Q: What does ωB97M-V//r2SCAN+rVV10 with a CCSD(T) cluster correction give for the reaction Si2H6(g) + H* → SiH3* + SiH4(g) (exchange with a surface group; the molecule's Si atom gives one of its own H atoms to the leaving group, and takes the surface's) at a surface Si atom at a step's edge on H-covered Si(001)-2×1 with unrebonded SB steps (A = 4.73 nm² per surface cell) (remark: not checked against measurements)?
A: The pre-reaction adsorption energy, negative when bound is -0.39 eV, the ΔE_rxn from the separated reactants to the separated products is -0.21 eV, the reaction energy from separated reactants to adsorbed products, before desorption is -0.48 eV and the E_des (product) is 0.27 eV.

Q: What does HSE06-D3(BJ)//r2SCAN+rVV10 give for the reaction O-H* + AlMe2(OiPr) → O-AlMe(OiPr)* + CH4 (first ligand exchange) on amorphous SiO2 surface with an OH density of 4.1 nm⁻² (A = 1.45 nm² per surface cell) (remark: not checked against measurements; one patch of a glass that a learned potential made; the reference surface relaxed to a lower form)?
A: The pre-reaction adsorption energy, negative when bound is -1.82 eV, the ΔE_rxn from the separated reactants to the separated products is -3.07 eV and the reaction energy from separated reactants to adsorbed products, before desorption is -2.31 eV.